Calculations on dissociation of adsorbed Si3H8 into adsorbed SiH3SiH2 and SiH3 on the Si-terminated (111) surface of C54 TiSi2 carrying 3.7 N(CH3)2 per nm² (in-plane cell area 1.36 nm²) with RPBE//rev-vdW-DF2 (remark: the layer rearranges into a higher form than its reference, and a lower one may exist; a lower path, on which other bonds change too, may exist; it binds differently on the clean surface) yield a change in transition-state energy from the clean surface, with both energies relative to the gas of 1.76 eV.